Simulation summary

formula & space group & theory & formation energy [eV per atom] \\
\hline
Y$_3$Fe$_4$B$_4$C$_3$ & I4/mmm, No. 139 & DFT-r2SCAN & -0.39 \\
HfCoIn & P-62m & DFT-r2SCAN & -0.25 \\
RbBi2 & Fd-3m & r²SCAN+rVV10 & -0.38 \\
ZrCoAl$_5$ & P4/mmm, No. 123 & DFT-r2SCAN & -0.49 \\